{"compound": "hydroxylated monoclinic HfO2(-111), with 2.3 terminal OH and 2.3 bridging OH per nm²", "system": "N atom (in C4H12N2Zr; bonded to 2 C and Zr) of the adsorbed product of the step O-H* + O-Zr(NMe2)3* → (O)2Zr(NMe2)2* + HNMe2 (earlier: Zr(NMe2)4 binds at O-H and loses NMe2 as HNMe2), coverage 0.76 per nm²", "method": "HSE06 ΔSCF on r²SCAN+rVV10 geometries", "remark": "its lab check passed, but had no case like this; the product may have lower forms", "core-level N 1s binding energy (from the vacuum level of the adsorbate-free surface, calibrated to one measured line) [eV]": 402.64}
{"compound": "wurtzite ZnO", "space_group": "P63mc", "system": "Cu(Zn)–Mg(Zn), charge 0, spin 1/2, about C1 symmetry, nucleus: O with 1 Cu at 1.89 Å and 3 Zn at 1.99 Å, 1.89 Å from the atom with the most spin", "method": "HSE06", "net p spin on the atom (in its PAW sphere) [electrons]": 0.079}
{"compound": "amorphous oxide with a metal composition of In:Ga:Zn = 3:2:1", "system": "O atom (of a hydroxyl; neighbours Ga at 2.02 Å (which has 5 O), In at 2.16 Å (5 O), In at 2.27 Å (6 O); H at 0.996 Å; 1.0 Å from the defect) at an O vacancy holding two H (charge +2; as one H on metal and a hydroxyl; the missing O was bonded to 2 In, 1 Ga and 1 Zn; nearest metals Zn at 1.8 Å, Ga at 1.9 Å, In at 2.8 Å, In at 2.8 Å and In at 3.2 Å)", "method": "LAK ΔSCF on r²SCAN geometries", "remark": "a learned potential made the glass; without the cell's charged background, about 0.2 eV higher per unit of positive charge", "core-level O 1s binding-energy shift (relative to its element's mean in the defect-free film) [eV]": 1.93}
{"compound": "H interstitial near the o-Hf0.5Zr0.5O2(100)/a-SiO2 interface", "system": "z = 1.8 Å into a-SiO2 (z = 0 at interface 1), nearest bonded atoms 1 O at q = +1 and 1 Si at q = -1", "method": "HISS", "remark": "one site in one model; its depth differs with its charge; the same calculation in HSE06 missed its lab check", "transition level above valence band of orthorhombic Hf0.5Zr0.5O2 (+1/-1) [eV]": 4.80}
{"compound": "hydrogenated a-SiCN containing 21 atom % H (Si46N32C26H28 supercell)", "system": "reaction Si-H + HCl → Si-Cl + H2 of one molecule with one Si-H bond, attack at a single representative 1.5 Å bond, on a four-coordinate Si with H at 1.50 Å and C at 1.82, 1.84 and 1.88 Å, departing H bound to 1 Si", "method": "rev-vdW-DF2 on r²SCAN+rVV10 geometries", "remark": "not checked against measurements; the glass is a bond-switching model; other bonds change too; this glass's gap and easiest reactions may be those of defects", "energy of the molecule beside the bond before it reacts (relative to the free gas and the empty glass) [eV]": 0.65}
{"compound": "hexagonal GaN", "system": "Mn(Ga)–Sc(Ga), charge 0, spin 2, about Cs symmetry, nucleus: Ga with 4 N at 1.94 to 1.95 Å, 3.28 Å from the atom with the most spin, mean of 2 alike", "method": "HSE06", "remark": "the isotropic part lacks core polarization", "isotropic ⁶⁹Ga hyperfine coupling a [MHz]": 11.4, "axial ⁶⁹Ga hyperfine coupling b (A∥ = a + 2b) [MHz]": 0.73}
{"compound": "α-quartz SiO2", "space_group": "P3221", "system": "Sn(Si)–v(Si), total magnetic moment 0 μB for q = 0 and 1 μB for q = -1", "method": "DD-r²SCAN", "remark": "the same atoms are lower as another defect", "mass-weighted displacement ΔQ between the charge states (0/-1) [amu^½ Å]": 7.33, "largest displacement of an atom between the charge states (0/-1) [Å]": 1.14}
{"compound": "single Pt adatom on clean RuAl(110)", "method": "transition-state theory on rev-vdW-DF2", "remark": "the same calculation in r2SCAN+rVV10 missed its lab check on barriers", "rate per path of hopping in the easiest direction (25 °C) [s⁻¹]": 1800, "rate per path of hopping in the easiest direction (100 °C) [s⁻¹]": 120000, "rate per path of hopping in the easiest direction (250 °C) [s⁻¹]": 1.4e+07, "rate per path of hopping in the easiest direction (400 °C) [s⁻¹]": 1.9e+08}